DFT results

We ran r²SCAN on alpha-ThSi2-type LaSi2 [I41/amd] and found that its E_form is -0.7 eV/atom. Experiment gives it a formation enthalpy of -44.4 kcal/mol (298 K).
We ran optB86b-vdW on KTl3Te2SeS [P21] and found that its E_form is -0.4 eV/atom.
When ClGa [Fm-3m, No. 225] is calculated with r2SCAN+D4, the E_form is -0.7 eV/atom.
We ran HSEsol on MoO3 [P63, No. 173] and found that its E_form is -1.9 eV/atom. When MoO3 (orthorhombic, Pnma) is measured, the formation enthalpy is -745.17 kJ/mol, or -1.9308 eV/atom (298.15 K, combustion calorimetry).